| compound | space group | case | theory | remark | result |
|---|---|---|---|---|---|
| CuAlSeTe | Cc | (010) surface, 12.2 Å film | HSE06 hybrid DFT | - | mean distance to the closest neighbouring atom 2.450 Å; z_max − z_min of the slab's atomic positions 11.24 Å; closest atom–atom distance 2.377 Å |
| ClF₃PdRb₂(110) surface | Amm2 | 7.1-Å-thick slab | PET-MAD-S 1.6 (machine-learned potential) | - | surface energy γ 0.28 J/m2 |
| In2PSb | P-1 | neutral P-on-In antisite (next to 1 P and 4 Sb), 36-atom cell | r²SCAN+D4+SOC | - | density of states N(E) averaged over approximately EF ± 0.4 eV 0.266 states/eV per atom |
| Cu₂GaY₂ | C2/c | - | r2SCAN meta-GGA | - | atomic volume 19.5 Å³/atom |
| SrAl2P2 | P63/mmc | neutral P vacancy, 40-atom cell | GGA-PBEsol | doubtful: the moment doesn't fit the electron count, so bands are partly filled on this k-mesh | net spin magnetic moment per cell 0.556 μ_B; largest on-site spin moment 0.023 μ_B |
| La2IrRhP2O2 | P-4m2 | Mn substituting for Rh, 1 in 4 | GGA-PBEsol | - | density of states N(E) averaged over approximately EF ± 0.4 eV 0.285 states/eV per atom |
| Ir₅PtSc₆ | Cmmm | - | GGA-PBEsol | - | K0 178 GPa |
| CdInPS | R3m | Au substitutional on Cd (Au_Cd), 1/7 substitution | HSE06 hybrid DFT | doubtful | net spin magnetic moment per cell 0.250 μ_B; largest on-site spin moment 0.023 μ_B |